Computed values

We ran mBEEF on a (001)-oriented surface of CaCo4Sn6 (I-42m, tetragonal) (film 13.9 angstroms in thickness) (remark: doubtful: it includes the strain energy of another functional's geometry) and found that its E_surf is 1.06 J m-2.
We ran SG4 on a neutral vacant W site (VW) (site 4 of 4) in TaW (P-1, triclinic) (32 atoms per supercell) and found that its electronic DOS in a window of about ±0.4 eV centered on the Fermi energy is 0.824 states/eV per atom.
We ran rev-vdW-DF2 on SrGe2I5Br (Cm) and found that its ΔE_mix vs. C2/m SrGe2Br6 and C2/m SrGe2I6 is 15.76 meV per atom.
We ran HISS on a (110)-oriented surface of CuSnSbSe3 (P21/m, monoclinic) (film 10.7 angstroms in thickness) and found that its CBM depth below vacuum is 3.87 eV.
We ran HISS on a (11-20)-oriented surface of SrHOI (P63mc, hexagonal) (film 4.2 angstroms in thickness) and found that its CBM depth below vacuum is 1.77 eV.
When Pu4SeS3 (Pm-3m, cubic) is calculated with PBEsol, the ΔE_mix vs. Fm-3m PuSe and Fm-3m PuS is 24.23 meV per atom, the ν_VRH is 0.264, the longitudinal sound velocity vl (polycrystalline) is 3.676 km s⁻¹, the isotropic aggregate VS is 2.081 km s⁻¹ and the Debye characteristic temperature from elastic data is 247.0 K.
When MgCdZn2Se4 (I-42m, tetragonal) is calculated with SCAN+rVV10, the theoretical largest eigenvalue gap in the neighborhood of the Fermi level is 1.788 eV and the theoretical HOMO-LUMO energy gap ΔEHL is 1.788 eV.
When neutral antisite As on the Cu sublattice (AsCu) in CsRb3Cu2As2 (Pm, monoclinic) (32-atom supercell, referenced to the pure elements) is calculated with LDA (remark: doubtful: it includes the strain energy of another functional's geometry), the energy of formation is -0.07 eV.
We ran LAK on SrPdAg (Imma, orthorhombic) and found that its theoretical VBM–CBM gap is 0.00 eV.
We ran r²SCAN on a slab model of the (100) surface of LaPdAuGe2 (thickness ≈ 9 Å, indices referred to the ordered cell, Cd substituted for the outermost Au) (remark: doubtful) and found that its electronic DOS in a window of about ±0.2 eV centered on the Fermi energy is 0.467 states/eV per atom.
We ran optB88-vdW on a (100)-oriented surface of HfNb2N (P4/nmm, tetragonal) (film 9.7 angstroms in thickness) (remark: doubtful: it includes the strain energy of another functional's geometry) and found that its E_surf is 2.49 J m-2.
We ran r²SCAN on the (10-10) surface of Mg3RhPt2 (P-3m1) (11.4 Å film) and found that its electronic DOS in a window of about ±0.2 eV centered on the Fermi energy is 0.376 states/eV per atom.
When the (110) surface of Ta5Mo4Pt (P4/mmm) (9.1 Å film) is calculated with HSE06 (remark: doubtful), the electronic DOS in a window of about ±0.2 eV centered on the Fermi energy is 0.499 states/eV per atom.
When Sr3Y2Pt4 (C2/m, monoclinic) is calculated with r²SCAN, the cell volume per atom is 27.5 Å³ per atom.
We ran MACE-MPA-0 (machine-learned potential) on Cu2Ni2Zn4SiGe (P2/m, monoclinic) and found that its isotropic aggregate VS is 2.539 km s⁻¹ and its Debye characteristic temperature from elastic data is 349.6 K.
We ran HSE06 on the (100) surface of YScGa (P4/nmm) (10.6 Å film) (remark: doubtful: it includes the strain energy of another functional's geometry) and found that its E_surf is 1.31 J m-2.